Calculations on the recoil ejection of HfF2 from the surface of fluorinated monoclinic HfO2(-111), with 18.3 F per nm², then modified (O replaced by 2 F: 2.3 per nm²) (HfF2 launched as a whole along the outward normal, its Hf having 5 bonds to surface F and lying 1.52 Å below the outermost atom, 1.31 nm² surface cell, T = 0 K) with RPBE on r²SCAN geometries (remark: not checked against measurements) yield an unrelaxed binding energy of HfF2 (cost of removal as a neutral unit, all atoms fixed) of 13.35 eV.